VWB4 (Pmmm), -1% uniaxial strain along [100]
functional: MS-PBEl
calculated VBM–CBM gap: 0.0 eV

CoFe5 (Amm2), +1.6% uniaxial strain along [100]
functional: HSE06 hybrid DFT
calculated VBM–CBM gap: 0.0 eV

Ge7Si2C (R3m)
functional: r2SCAN meta-GGA
calculated VBM–CBM gap: 0.0 eV

Ag2Li2TiS4 (I-42m), -2% uniaxial strain along [001]
functional: PBEsol+DMFT
calculated VBM–CBM gap: 2.0 eV

C20H18N4 (P-1)
functional: DD-RSH-CAM
calculated VBM–CBM gap: 4.0 eV

Pd2RuMg3Si3 (P-62m)
functional: DFT (PBEsol)
calculated VBM–CBM gap: 0.0 eV

AuSrAs (P-6m2), -1.2% biaxial strain in the (0001) plane
functional: HSE06 hybrid DFT
calculated VBM–CBM gap: 0.0 eV

ScSi2 (Cmcm)
functional: HSE06 hybrid DFT
calculated VBM–CBM gap: 0.0 eV